RPBE run on interstitial N at the coincidence interface of C54 TiSi2(001) with Ru(0001), one solute atom per 0.79 nm², matched at 1:3 surface cells, rotated by 29.9°, Ru strained by 2% and 1.4%, with a the shortest axis and c the longest (remark: the same calculation in r2SCAN missed its lab check; an idealized interface, with no sites tried inside the Ru; the conductor would break within itself first) finished: Rice-Wang ΔW_sep per solute, solute retained on the cleaved TiSi2 surface (< 0 embrittling) = -1.94 eV
PBE0-D3(BJ)//ωB97X-D3(BJ) run on vapor-phase conversion of MoO2Br2 and BH3 into MoH(O)2Br and BH2Br by exchange of ligands (remark: not checked against measurements) finished: heat of reaction ΔH at 298 K = 44.3 kJ/mol
rev-vdW-DF2 run on adsorbed Ta(HBr)N species on the N-terminated (10-11) facet of ε-phase TaN finished: Bader charge on the adsorbate (net) = -0.51 e, change in work function due to adsorption of one adsorbate per 1.12 nm² = -0.72 eV, highest harmonic vibrational frequency of the adsorbate = 2293 cm-1
HISS run on alpha-aluminum(III) oxide, Rh_Al defect, net spin 1 μB at charge -3 and 0 μB at charge -4 (remark: one charge is never the lowest (negative U); an unsure charge correction; such barriers missed their lab check, and real ones can be far lower) finished: electron capture barrier E_b (classical, CCD, initial charge state q = -3) = 0.11 eV, non-radiative electron-capture barrier by Marcus theory, starting from charge state -3 = 0.08 eV
r2SCAN-D4/SMD//B3LYP-D4 with no outer waters run on aqueous conversion of [Zn(C3H10N2)(H2O)4]²⁺ (octahedral, singlet, ligand bound by 2 amine N) to [Zn(C3H10N2)(H2O)3]²⁺ (trigonal bipyramidal, singlet, ligand bound by 2 amine N), balanced by liquid water; ligand, in any protonation state: 1,3-diaminopropane (remark: not checked against measurements) finished: standard Gibbs free energy change at 25 °C = 3.5 kJ/mol
LAK run on Pt3O4 in Pm-3n, r2SCAN structure finished: G/A (ballistic) across (001) = 0.393 ×10¹⁵ S/m², G/A (ballistic) across (110) = 0.447 ×10¹⁵ S/m², G/A (ballistic) across (111) = 0.485 ×10¹⁵ S/m²
transition-state theory on rev-vdW-DF2//r2SCAN+rVV10 run on otherwise clean silicon (001)-(2×1) surface whose top atomic layer is germanium, reaction BCl* → B* + Cl* (decomposition of an adsorbed fragment; the group's Cl moves to a surface Ge atom that is three or more bonds from its site) bridging neighbouring atoms of two dimers in one row (Ge and Ge), 2.36 nm² cell (remark: r2SCAN+rVV10 missed its lab check on barriers; the surface rearranged as it relaxed) finished: log10 of the rate coefficient for crossing the barrier, in s⁻¹, at 400 °C = 4.8, log10 of the rate coefficient for crossing the barrier, in s⁻¹, at 600 °C = 6.7, log10 of the rate coefficient for crossing the barrier, in s⁻¹, at 800 °C = 7.9, log10 of the rate coefficient for crossing the barrier, in s⁻¹, at 1000 °C = 8.7
ωB97M-V/SMD//B3LYP-D4 run on second intermediate in the aqueous cleavage of the Si-Si bond of Si(SiH3)(OH)2-SiH3 (a cluster model of silicon) by NH2O⁻, 3 further explicit waters, etchant at 1 mol/L, associative path; at this point: with the bond broken and a new group on the center finished: intrinsic atomic orbital partial charge on the central silicon atom = 1.50 e, leaving-silicon IAO charge = -0.28 e
ωB97M-V//r2SCAN+rVV10 with a CCSD(T) cluster correction run on α-quartz SiO2(0001) with 9.7 OH per nm², all in geminal Si(OH)2 pairs, etch step (*O)2Si(OH)2 + HBr(g) → (*O)2SiBr(OH) + H2O(g) (HBr replacing OH), 1.44 nm² cell (remark: not checked against measurements) finished: adsorption energy before reaction (negative if bound) = -0.25 eV, overall reaction energy, separated reactants to separated products = 0.59 eV, reaction energy before product desorption, relative to the separated reactants = 0.36 eV, energy to desorb the gaseous product = 0.22 eV
ωB97M-V//ωB97X-D3(BJ) run on gaseous Mo(CO)4(OH2), name: aquatetracarbonylmolybdenum (remark: not checked against measurements; far from the other functionals) finished: IP_ad = 7.11 eV
RPBE//r2SCAN+rVV10 run on hydroxylated anatase TiO2 (001) surface, terminal OH density 4.7 nm⁻², following replacement of 0.8 OH nm⁻² by F, 1.28 nm² cell finished: vacuum-level shift ΔE_vac from the unmodified surface, with the slab-interior potential as reference = 0.30 eV
RPBE//r2SCAN+rVV10 run on initially clean AlN(10-10) with 4.3 adsorbed HF molecules per nm², removal of one surface atom as AlF3(g), 0.93 nm² cell (remark: not checked against measurements; an upper bound) finished: E_removal (easiest site found, any ligands from the surface) = 5.99 eV